Calculated properties

Ru2PdNiSiGe3 (P1, #1), P1 order with 17% unlike pairs
functional: N12
density of states N(E) averaged over approximately EF ± 0.4 eV: 0.380 states/eV per atom

LuMn2Sn2 (I4/mmm, #139), -4.5% biaxial strain in the (100) plane
functional: HISS
remark: not the ground state
theoretical bandgap: 0.00 eV

Sr2HfTiSe6 (P4mm, #99), at 1.5 GPa
functional: DFT (r2SCAN)
density of states N(E) averaged over approximately EF ± 0.2 eV: 0.132 states/eV per atom

CaPt4Ag (F-43m, #216)
functional: PBEsol+SOC
remark: doubtful
density of states N(E) averaged over approximately EF ± 0.2 eV: 0.490 states/eV per atom

Cs3SO4F (P-43m, #215)
functional: hybrid DFT (HSE06)
a-axis length: 5.965 Å
density ρ: 4.021 g cm⁻³
average nearest-neighbour interatomic distance: 2.145 Å

Sc2PBi (P6_3/mmc, #194)
functional: hybrid DFT (HSE06)
bulk elastic modulus: 82 GPa

ReV2S2Se4 (P3m1)
functional: r²SCAN+rVV10
total magnetic moment per atom: 0.27 Bohr magnetons per atom

Pb4Cd2Se3Te3 (Cm)
functional: hybrid DFT (HSE06)
theoretical min. direct gap: 1.220 eV

InHf5N4 (C2/m, #12)
functional: DFT (r2SCAN)
volume: 14.1 Å^3/atom

NbRuCoAl (F-43m, #216)
functional: DFT (r2SCAN)
volume: 14.0 Å^3/atom

Ti2CGe MAX phase (P63/mmc)
functional: vdW-DF-cx
density of states N(E) averaged over approximately EF ± 0.2 eV: 0.402 states/eV per atom

Ir7Zn (Fm-3m, #225)
functional: SevenNet-0 (machine-learned potential)
Hill-averaged shear modulus GH: 62.32 GPa
Hill Young's modulus EH: 174.6 GPa
elastic constant C11: 344.9 GPa
elastic constant C12: 266.5 GPa
elastic constant C44: 85.04 GPa
νH: 0.401

PbHfS3 (R3m, #160)
functional: hybrid DFT (HSE06)
theoretical min. direct gap: 2.486 eV
energy difference ΔE with respect to the Pm-3m phase: -118.1 meV per atom

SrAg2Sn2 (P4/nmm, #129)
functional: OFR2
E_f: -0.36 eV per atom

zircon GdVO4, +0.5% uniaxial strain along [110]
functional: DFT-PBEsol
total magnetic moment per atom: 1.17 Bohr magnetons per atom

In2AlP2As (Cm, #8)
functional: DFT (r2SCAN)
bulk elastic modulus: 71 GPa